First-principles data

1. an adlayer of atomic Br on N-terminated ε-TaN(10-11), 1.12 nm² cell: rev-vdW-DF2 work function Φ at 4.5 nm⁻² 4.95 eV, Δq_Bader per adsorbate (mean, negative for electron gain) at 4.5 nm⁻² -0.53 e, work function Φ at 5.4 nm⁻² 5.24 eV, Δq_Bader per adsorbate (mean, negative for electron gain) at 5.4 nm⁻² -0.50 e, work function Φ at 6.3 nm⁻² 5.34 eV, Δq_Bader per adsorbate (mean, negative for electron gain) at 6.3 nm⁻² -0.49 e
2. aqueous [Cu(C3H6NO2)(H2O)4]⁺, octahedral, doublet, ligand bound by 1 amine N and 1 carboxyl O; ligand, in any protonation state: L-alaninate: ωB97M-V/SMD//B3LYP-D4 with no outer waters highest occupied MO energy -9.916 eV, LUMO energy (may be a diffuse state) -0.419 eV, implicit solvation energy -399.0 kJ/mol, dipole moment in the center-of-mass frame 18.53 D